Lu$_2$CS in P6$_3$/mmc
functional: r2SCAN
volume: 17 Å³ per atom

In$_3$Zr in I4/mmm, +2.4% isotropic strain within the (001) plane
functional: r2SCAN+D3(BJ)-ATM
volume: 23 Å³ per atom

Au$_4$Mg$_3$Ca in P4/mmm
functional: HSE06
density of states within about 0.2 eV of the Fermi level: 0.258 states/eV per atom

Sr$_2$F$_2$ClBr in P4mm
functional: PBEsol
remark: without LO-TO splitting
highest zone-center phonon frequency: 300 cm⁻¹